formula & symmetry & functional & density of states at the Fermi level [per eV per atom] \\
\hline
monoclinic NaCuUSe4 & P2_1/m & r2SCAN meta-GGA & 0.14 \\
orthorhombic Y2PdSn & Amm2 & r2SCAN meta-GGA & 0.48 \\
YHf3 & P63/mmc & r2SCAN meta-GGA & 0.73 \\
NiPd6Pt & P4/mmm & r2SCAN meta-GGA & 1.21 \\
orthorhombic SrNiIrAl5 & Imm2 & r2SCAN meta-GGA & 0.39 \\
tetragonal Co3Pd5 & P4/mmm & r2SCAN meta-GGA & 0.79 \\
orthorhombic SrPtGeSi & Cmcm & r2SCAN meta-GGA & 0.39 \\
tetragonal TiVPt14 & P4/mmm & r2SCAN meta-GGA & 1.05 \\